Computed values

| crystal | space group | functional | result |
|---|---|---|---|
| Al2 As3 Ga1 In2 P2 | Pm | PBEsol | mean distance from Ga to its 4 nearest neighbours 2.440 Å; mean distance from In to its 4 nearest neighbours 2.565 Å |
| Al2 Ga1 O6 Sc1 | P21/c | PBE | mean distance from Ga to its 4 nearest neighbours 1.970 Å |
| Al5Ga3N8 | Cm | PBE | mean distance from Ga to its 4 nearest neighbours 1.968 Å; mean distance from Al to its 4 nearest neighbours 1.907 Å |
| Ga4 In4 S3 Se5 | Pm | PBE+D3(BJ) | mean distance from Ga to its 4 nearest neighbours 2.485 Å |
| Al1 B1 Ga1 In1 P4 | Pm | r2SCAN | mean distance from Ga to its 4 nearest neighbours 2.364 Å; mean distance from B to its 4 nearest neighbours 2.100 Å |
| Al1 As1 Ga1 P1 | I212121 | PBE | mean distance from Ga to its 4 nearest neighbours 2.439 Å |
| Al2 As1 Ga1 In1 P1 Sb2 | Cm | PBEsol | mean distance from Ga to its 4 nearest neighbours 2.540 Å; mean distance from Al to its 4 nearest neighbours 2.571 Å |
| Al6 B1 Ga1 N8 | Pm | PBEsol | mean distance from Ga to its 4 nearest neighbours 1.923 Å; mean distance from B to its 4 nearest neighbours 1.706 Å |
| AlGa3P3As | Cm | PBEsol | mean distance from Ga to its 4 nearest neighbours 2.379 Å; mean distance from Al to its 4 nearest neighbours 2.392 Å |
| Al3 Ga1 In2 N6 | Cm | PBE | mean distance from Ga to its 4 nearest neighbours 1.993 Å; mean distance from Al to its 4 nearest neighbours 1.935 Å |
| Al1 Bi2 Ga3 Sb2 | C2 | PBE | mean distance from Ga to its 4 nearest neighbours 2.742 Å; mean distance from Al to its 4 nearest neighbours 2.743 Å |
| As1 Ga3 P2 | Cc | r2SCAN | mean distance from Ga to its 4 nearest neighbours 2.391 Å |